Simulation summary

PBE0 predicts that cubic Al6 B1 Ga1 N8 (space group F-43m) (pressure: 4.5 GPa) has a calculated smallest direct gap of 5.221 eV.

SevenNet-0 (machine-learned potential) gives monoclinic ordered K1.5Na1.5H2F (space group Cm) a volume of 18.1 Å³ per atom.

r2SCAN predicts that rhombohedral O6 S1 Te1 (space group R-3) has a hole mass (harmonic mean over directions) of 2.334 m_e.

PBEsol gives tetragonal barium lead titanium oxide BaPbTi2O6 (space group P4mm) a lowest optical phonon at the zone centre (negative if imaginary) of -92.11 cm⁻¹.

PBEsol+SOC predicts that trigonal Al1 As1 In2 P2 (space group P-3m1) has a density of states within about 0.2 eV of the Fermi level of 0.436 states/eV per atom.

PBEsol predicts that hexagonal intermetallic Zr4In3 (space group P6/mmm) has an energy of formation of -0.34 eV per atom.

WC gives Nb2Mo3Si (space group Cmmm) (remark: doubtful: it includes the strain energy of another functional's geometry) an energy of mixing from Nb5Si and Mo5Si in the Cmmm structure of -43.68 meV/atom.

GLLB-SC gives wurtzite ZnO (space group P63mc) (+0.8% biaxial strain in the (10-10) plane) a calculated band gap of 2.27 eV. When unstrained ZnO (P63mc) is measured, the band gap is 3.2 eV (bulk).